Simulation summary

When Mg2Ir5SiB2 [P4/mbm, no. 127] is calculated with HSE06 + SOC, the Seebeck coefficient at zero doping and 300 K with 1/τ(E) ∝ DOS(E) is 6 μV K⁻¹, the Seebeck coefficient at zero doping and 600 K with 1/τ(E) ∝ DOS(E) is 11 μV K⁻¹ and the Seebeck coefficient at zero doping and 900 K with 1/τ(E) ∝ DOS(E) is 13 μV K⁻¹. When Sc3VO7 [C2221, no. 20] is calculated with r2SCAN + SOC, the Seebeck coefficient at zero doping and 900 K with 1/τ(E) ∝ DOS(E) is 286 μV K⁻¹.